| compound | space group | functional | result |
|---|---|---|---|
| CrAlGe | P3_212 | r2SCAN | volume 14.7 Å³ per atom |
| AlNSBr3 | P2_1/c | r2SCAN+rVV10 | formation energy relative to the convex hull 146 meV per atom; cohesive energy per atom 3.37 eV atom⁻¹; D_calc 3.22 g/cm^3 |